DFT results

Formula & Symmetry & Case & Theory & Result \\
\hline
Ti4TaAl5 & P4/mmm & (110) surface, 7.9 Å film & HSE06 & work function 4.10 eV \\
D019 MoCo$_3$ & - & - & PBEsol+DMFT & maximum dynamically screened moment of a d shell in the paramagnetic state 0.255 μ_B; largest instantaneous d-shell magnetic moment 1.770 μ_B \\
HfTiZnGa & I$\bar{4}$m2 & (100) slab, 4.1 Å thick & r2SCAN+SOC & γ$_{surf}$ 1.78 J/m^2 \\
BaAgSeF & P4/nmm & - & HSE06 & E$_{form}$ -2.21 eV/atom \\